First-principles data

TiSiC2 (P63mc), -1.5% uniaxial strain along [11-20]; DFT-LDA; average electron effective mass: 0.64 m₀